Simulation summary

| Crystal | Space group | System | Method | Remark | Result |
|---|---|---|---|---|---|
| reaction 4/15 Ti5Si3(s) + TiF4(g) → 1/5 Ti5Si4(s) + 4/3 TiF3(s) | - | - | optB88-vdW//rev-vdW-DF2 | this method missed its lab check, putting depositions too far uphill | reaction energy (electronic) -1.86 eV; reaction free energy ΔG(T = 200 °C, pi = 1 bar for each gas) -0.90 eV; reaction free energy ΔG(T = 300 °C, pi = 1 bar for each gas) -0.71 eV; reaction free energy ΔG(T = 400 °C, pi = 1 bar for each gas) -0.53 eV |
| V_O near the a-La2O3/a-SiO2 interface | - | 4.4 Å from interface 1 in a-SiO2, coordinated by 2 Si | HSE | one site in one model; includes a wider rearrangement of the stack; not converged with the cell's size; an unsure charge correction; this method missed its lab check | Fermi level above the amorphous La2O3 VBM at which charge states +2 and +1 have equal formation energy 2.10 eV; trap depth below the conduction band of amorphous La2O3, +2/+1 transition 2.62 eV; Fermi level above the amorphous SiO2 VBM at which charge states +2 and +1 have equal formation energy 4.11 eV; trap depth below the conduction band of amorphous SiO2, +2/+1 transition 3.36 eV; Fermi level above the amorphous La2O3 VBM at which charge states +1 and 0 have equal formation energy 2.46 eV; trap depth below the conduction band of amorphous La2O3, +1/0 transition 2.27 eV |
| surface reaction SiH2I2_ad → SiHI2_ad + H_ad on Si-terminated MoSi2(112) (tetragonal phase) in the presence of 6.5 coadsorbed Br per nm² | - | surface cell area 1.24 nm² | RPBE//rev-vdW-DF2 | the surface itself rearranges; the layer rearranges into a higher form than its reference, and a lower one may exist; the layer has a lower arrangement that the search missed | reverse activation energy relative to the separately adsorbed products 1.45 eV |
| NiCl2(10-14) with a single NiCl2 unit added | - | reaction NiI* + Cl* + HI(g) → NiI2* + HCl(g) at the added Ni atom (originally bonded to 4 Cl), 1.44 nm² surface cell | r²SCAN+rVV10 | not checked against measurements; a lower magnetic state may exist | reaction energy of the ligand's uptake -0.19 eV |
| In-Ga-O in the amorphous phase (In:Ga at. ratio 1:2) | - | O atom (bonded to 1 In and 2 Ga at 1.83 to 2.07 Å), quenched, defect-free, sample ID 4 | r²SCAN | such values missed their lab check; a learned potential made the glass | oxygen-17 quadrupolar coupling C_Q 5.43 MHz; EFG asymmetry parameter η 0.34 |
| amorphous Ga-Zn oxide (Ga:Zn = 1:2) | - | Ga atom (bonded to 5 O; to 4 O without the defect; 3.19 Å from the defect) at an O vacancy (charge 0; the missing O was bonded to 1 Ga and 3 Zn; nearest metals Zn at 1.4 Å, Zn at 1.8 Å, Zn at 1.8 Å, Ga at 3.2 Å and Zn at 3.2 Å) | LAK on r²SCAN geometries | such values missed their lab check; a learned potential made the glass; includes a lasting rearrangement of the glass | gallium-71 quadrupolar coupling C_Q 25.9 MHz |
| O solute at the Σ17 (530)[001] symmetrical tilt GB in bcc W | - | A = 0.88 nm² per solute | r²SCAN | not checked against measurements | solute energy at the most stable free-surface site on either side of the fracture, relative to interstitial solution in bulk W (negative = segregates) -5.85 eV |
| ruthenium monosilicide | Pm-3m, #221 | shear plane (123), shear direction [11-1], remaining stresses zero | RPBE | the same calculation in r2SCAN missed its lab check; in r2SCAN an instability sets in before the peak | ideal shear strength (first maximum of the true stress) 16.4 GPa |
| single Rh impurity atom in a borosilicate glass of composition four B to 15 Si | - | εF = Eg/2, referenced to the VBM | PBEsol on r²SCAN geometries | not checked against measurements; the glass is a bond-switching model | lowest-energy charge state 0.00 e |
| an antiparallel bilayer of CdI2-type PbCl2 midway between AbC AcB and AbC BaC stacking | - | sites lettered from the bottom, anions in capitals | HSE06-D3(BJ) on r²SCAN+rVV10 geometries | not checked against measurements; sensitive to the layer spacing, which this method didn't relax | energy measured from that of the AbC AcB stacking sequence 33.15 meV per unit cell |
| free-standing (110)-cut membrane of rutile-structured TiO2 (P42/mnm) comprising 4 cationic layers | - | 1 O per face swapped for 2 Cl each, both faces, 2×1 cell of area 38 Å² | r²SCAN+rVV10 | not checked against measurements | bond length averaged over surface chlorine atoms attached to 1 cation 2.20 angstrom; mean q_Bader of surface Cl bound to 1 cation -0.49 e; average metal–chlorine bond distance for surface Cl bonded to 2 cations 2.43 angstrom; Bader partial charge averaged over surface chlorine atoms bridging 2 cations -0.60 e; average metal–oxygen bond distance for surface O bonded to 2 cations 1.80 angstrom; Bader partial charge averaged over surface oxygen atoms bridging 2 cations -0.97 e |
| O atom adsorbed on Mo(321) at an O precoverage of 18.9 nm⁻² | - | surface cell area 1.11 nm² | rev-vdW-DF2 | the surface itself rearranges; the layer rearranges into a higher form than its reference, and a lower one may exist; an adsorbed state may be short-lived; the layer has a lower arrangement that the search missed; may include a further rebuilding of the surface | net charge of the adsorbed species by Bader analysis -0.99 e; work-function difference between the surface with and without the adsorbate 0.14 eV; highest adsorbate normal-mode frequency (harmonic approximation) 532 cm⁻¹ |
| gallium monoarsenide | - | H_i-Si_Ga, charge +1, spin 1/2, about C3v symmetry, nucleus: As with 1 H at 1.86 Å and 3 Ga at 2.43 Å, with the most spin | HSE | this charge is never the stable one; the isotropic part lacks core polarization; in a test radical the isotropic part was over 25% off the all-electron value | ⁷⁵As isotropic hyperfine coupling constant a_iso 160 MHz; ⁷⁵As anisotropic hyperfine constant b (A∥ = a + 2b) 192 MHz |
| diantimony tritelluride | - | recoil event initiated on the tellurium sublattice, tetradymite structure, 3-fold coordinated by Sb, 140-atom supercell at 0 K, r2SCAN+rVV10 lattice constants, recoil ~3° from [11-20] and 42° from a bond direction, impact parameter 0.2 Å with the Te atom 4.3 Å ahead, single trajectory at 8.29 eV recoil energy | r²SCAN molecular dynamics | - | distance between the recoiling atom and its original site 8.04 fs into the recoil 0.28 angstrom; distance between the recoiling atom and its original site 11.25 fs into the recoil 0.40 angstrom; distance between the recoiling atom and its original site 17.78 fs into the recoil 0.62 angstrom; distance between the recoiling atom and its original site 24.56 fs into the recoil 0.84 angstrom; distance between the recoiling atom and its original site 35.59 fs into the recoil 1.17 angstrom; distance between the recoiling atom and its original site 52.42 fs into the recoil 1.60 angstrom |
| gaseous Se(NEt2)(OH)⁻ | - | doublet, anion of: (diethylamido)(hydroxo)selenium | ωB97X-D3(BJ) | - | Hirshfeld charge on Se -0.14 e; Hirshfeld partial charge on the diethylamino group -0.44 e; Hirshfeld charge of the hydroxo ligand -0.42 e; Hirshfeld spin on Se 0.54; NEt2 Hirshfeld spin population 0.24; Hirshfeld spin density on the hydroxide ligand 0.22 |
| 2×2 adatom structure of clean Si(111) | - | reaction SbCl3(g) → SbCl2* + Cl* (dissociative adsorption; SbCl2 goes to the Si rest atom and Cl to the Si adatom) at an adatom and the nearest rest atom (bare Si and bare Si), 1.54 nm² surface cell | r²SCAN+rVV10 | - | zero-point energy correction to the activation energy from the adsorbed state -0.01 eV; ZPE correction to the transition state energy, referenced to the separated reactants 0.00 eV; zero-point energy correction to the adsorption energy before reaction 0.02 eV |
| interstitial H in amorphous SnO2 | - | 156-atom sample no. 3 | r²SCAN + transition-state theory | a learned potential made the glass; the activation energy is too high, to judge by measurements on In-Ga-Zn oxides | log D (base 10, D in cm²/s) for the +1 charge state at 100 °C -17.8; log D (base 10, D in cm²/s) for the +1 charge state at 200 °C -14.6; log D (base 10, D in cm²/s) for the +1 charge state at 300 °C -12.5; log D (base 10, D in cm²/s) for the +1 charge state at 400 °C -11.1 |
| reaction Hf(MeCp)2* + H* → Hf(MeCp)* + MeCpH* on Hf/N-terminated HfN(100) | - | MeCpH: 1-methylcyclopentadiene | rev-vdW-DF2 | this method puts whole depositions too far uphill | ΔE of reaction with adsorbates at infinite separation 0.89 eV |
| hydroxylated (-111) face of monoclinic-phase HfO2 bearing 2.3 terminal and 2.3 bridging OH groups per square nanometer | - | surface Hf atom (bonded to 6 O, and to N of the adsorbate; 1.8 Å below the adsorbate-free surface's top heavy atom; one of 2 alike) beside the adsorbed product of the step O-H* + Sn(NMe2)4 → O-Sn(NMe2)3* + HNMe2, θ = 0.76 nm⁻² | r²SCAN on r²SCAN+rVV10 geometries | the product may have lower forms | atoms-in-molecules (AIM) charge on Hf in the ground state 2.65 e |
| Cl occupying the oxygen site in a-Ga2O3 | - | O site originally coordinated by three Ga atoms at 1.83, 1.91 and 1.92 Å | DD-PBE0 | a learned potential made the glass; not checked against measurements; one site in one model; may include the glass's own relaxation | Fermi level, counted upwards from the conduction band minimum, at which the ion takes two electrons and parts into a neutral O vacancy and a distant ion (charge +1) -0.79 eV |
| bare Al(111) | - | reaction H2 → H* + H* (dissociative adsorption), 1.10 nm² cell | r²SCAN+rVV10 | - | transition-state interatomic distance of the H–H bond broken in the reaction 1.16 angstrom; lower-bound estimate of the transition structure's imaginary frequency 1271 cm⁻¹ |
| gas-phase dissociative ionization e⁻ + MnCp(CO)2(PH3) → MnCp(CO)(PH3)⁺ + CO + 2 e⁻ | - | - | B2GP-PLYP-D3(BJ)//ωB97X-D3(BJ) | not checked against measurements; a ground state's spin is unsure | thermodynamic energy threshold E_thr at 0 K 9.31 eV |
| shorted metal-ferroelectric-metal structure of Pca2_1 Hf0.5Zr0.5O2(111) with Ru(0001) as top and bottom electrodes | - | 6 cation planes thick, ordered alloy, hcp Ru strained to fit the film, abrupt single-domain model, polarization relative to cubic fluorite, Mo replacing the metal in the top electrode's first plane, P pointing away from the top interface | r²SCAN+rVV10 | not checked against measurements | out-of-plane zero-field polarization of the structure at the film center, relative to cubic fluorite 40.9 μC/cm2; electric flux density D at mid-thickness of the film 43.7 μC/cm2; mid-film strain along the film normal, referenced to bulk with identical in-plane lattice constants -0.1 %; mean cation–anion relative polar displacement along the plane normal in the bulk 0.17 angstrom |
| Hf0.5Zr0.5O2/SiO2 on Si(001) | - | O atom (bonded to 1 Zr at 2.07 Å and 2 Hf at 2.17 to 2.19 Å; 4.1 Å from the defect's centre; 4.3 Å into the amorphous Hf0.5Zr0.5O2 from the SiO2/Hf0.5Zr0.5O2 interface nearest the channel's upper face) at interstitial H (charge -1; 4.7 Å into the amorphous Hf0.5Zr0.5O2 from the SiO2/Hf0.5Zr0.5O2 interface nearest the channel's lower face) in a stack | HSE06 ΔSCF | atoms' shifts narrowly missed their lab check; one small model of the interface | defect-induced shift in the O 1s binding energy of the same atom -0.14 eV |